{"compound": "GaInPAs", "space_group": "R3m", "system": "(0001)-plane biaxial strain: -0.75%", "method": "MACE-MPA-0 (machine-learned potential)", "min. optical phonon freq. at Γ (imag. as negative) [cm⁻¹]": 57.72}
{"compound": "Co2Pd", "space_group": "I4/mmm", "method": "PBE", "net spin moment [μ_B/atom]": 1.24}
{"compound": "Cd3HgZn2S6", "space_group": "P3m1", "method": "PET-MAD-S 1.6 (machine-learned potential)", "bulk modulus B0 [GPa]": 62}
{"compound": "NiCoMn2Ge2", "space_group": "P-6m2", "method": "PBE", "remark": "doubtful: it includes the strain energy of another functional's geometry", "formation energy from the elements [eV atom⁻¹]": -0.18}
{"compound": "B2 AlPt", "system": "(001)-plane biaxial strain: -0.75%", "method": "MEAM (force field)", "volume [Å3/atom]": 14.0}
{"compound": "Ti2PbBaO6", "space_group": "Amm2", "method": "PBEsol", "electron effective mass [m_e]": 0.75}
{"compound": "ZrHfSiGeO8", "space_group": "I-4m2", "method": "PBEsol", "lattice parameter a [Å]": 6.632, "cell parameter along the c axis [Å]": 6.102, "D_calc [g cm⁻³]": 6.167, "average nearest-neighbor distance ⟨dNN⟩ [Å]": 1.758}
{"compound": "Mo4S6SeTe", "space_group": "Pm", "system": "under +2.25% shear between [010] and [001]", "method": "GFN1-xTB (tight binding)", "remark": "doubtful: it relaxed to a cell whose proportions differ from the given one's by over 8%", "calculated direct gap Eg,dir [eV]": 0.929}
{"compound": "GaB4P5", "space_group": "Cm", "method": "PBE+D3(BJ)", "remark": "doubtful", "reciprocal of the direction-averaged inverse hole effective mass [m_e]": 0.349}
{"compound": "anatase-type SnO2", "space_group": "I41/amd", "method": "r2SCAN+D3(BJ)", "remark": "doubtful: it includes the strain energy of another functional's geometry", "formation energy from the elements [eV atom⁻¹]": -1.90, "measured": "SnO2 (tetragonal, P42/mnm): formation enthalpy = -580.7 kJ/mol (298 K)"}
{"compound": "MgScGaO4", "space_group": "R3m", "system": "+3% biaxial strain in the (0001) plane", "method": "r²SCAN", "reciprocal of the direction-averaged inverse hole effective mass [m_e]": 1.390, "energy relative to the unstrained structure [meV/atom]": 17.12, "mean in-plane stress σ∥ (positive = tensile) [GPa]": 7.952}
{"compound": "SnSi3Ge4", "space_group": "P-43m", "method": "LDA", "calculated direct gap Eg,dir [eV]": 0.368}